At the rev-vdW-DF2 level, the band of the C-H stretch of CH bonded to two C (the higher in wavenumber of 2 such; one mode per cell) at the reacting site after the step O-H* + Hf(MeCp)2Me(OMe) → O-Hf(MeCp)2(OMe)* + CH4 on hydroxylated α-Al2O3(0001), with 15.3 bridging OH per nm² (1.4 nm² cell) (remark: not checked against measurements; the product may have lower forms) shows an out-of-plane IR intensity per cell of 1.6 km/mol. At the r2SCAN+rVV10 level, the reaction O-H* + WCl5 → O-WCl4* + HCl on a-HfO2 with an OH site density of 6.7 sites/nm² (supercell area of 1.19 nm²) (remark: one patch of a glass that a learned potential made; other bonds change too; the saddle may be that of another motion) shows a d_TS(H–Cl) of the bond formed in the reaction of 1.30 Å, a d_TS(W–O) of the bond formed in the reaction of 1.72 Å, a d_TS(O–H) of the bond cleaved in the reaction of 2.57 Å and a lower bound on ν_imag of the transition state of 128 cm⁻¹. At the LC-ωPBE-D3(BJ)/SMD//B3LYP-D4 with no outer waters level, the aqueous equilibrium [TiO(H2O)5]²⁺ + NH2OH ⇌ [Ti(NH2O)(OH)(H2O)4]²⁺ + H2O (ligand, in any protonation state: hydroxylamine) (remark: not checked against measurements, and ωB97M-V/SMD's mean absolute error on binding constants is 8.1 log units) shows a logarithm of the equilibrium constant (log_10 K) at 25 °C of 7.9. According to HSE06, interstitial Fe (Fe_i) in zinc-blende SiGe (atomically ordered alloy, net magnetization 3 μB/cell (q = +1), 2 μB/cell (q = 0)) has an ε(+/0) − E_v of 0.72 eV and a donor ionization energy (+/0) of 0.38 eV. According to r2SCAN-D4//ωB97X-D3(BJ), dissociative electron capture by gaseous HfCl3(OSiH3) to form the HfCl3⁻ anion and neutral SiH3O (remark: not checked against measurements) has a thermochemical reaction threshold ΔE(0 K) of 4.82 eV. According to ωB97X-D3(BJ), gaseous Se(SiMe3)Cl⁻ (doublet, anion of: chloro(trimethylsilyl)selenium) has an internuclear separation R(Se–Si) of 2.237 Å, an internuclear separation R(Se–Cl) of 2.819 Å and a bond angle ∠(Cl–Se–Si) of 83 °. At the r2SCAN on r2SCAN+rVV10 geometries level, B dopant on the Al sublattice at the (10-10)-plane 180° domain wall in wurtzite AlN (IDB* boundary (zigzag), defect carrying charge 0, sheet density of one defect per 93 Å²) (remark: not checked against measurements) shows a defect binding energy at the domain wall, where positive values favor binding of 0.164 eV and an absolute domain-to-domain energy difference of the defect of 0.000 eV. At the RPBE ΔSCF on r2SCAN+rVV10 geometries level, an F atom (in a molecule with no bond to the surface; bonded to Cl; F-Cl 1.70 Å) of intact adsorbed ClF3 on 0.25 ML O(hcp)/Ru(0001)-(2×2) (adsorbed at a surface density of 0.99 × 10¹⁴ per cm²) (remark: not checked against measurements; partly dissociated, with a bond stretched by over 18%; at best metastable, as a reacted form is lower; a charge-transfer final state, so the main line may lie higher) shows a F 1s core-electron binding energy (CEBE) shift vs. isolated ClF3 (F attached to Cl, 1.61 Å from the adjacent heavy atom), with the work function of the surface without adsorbate added of -6.39 eV.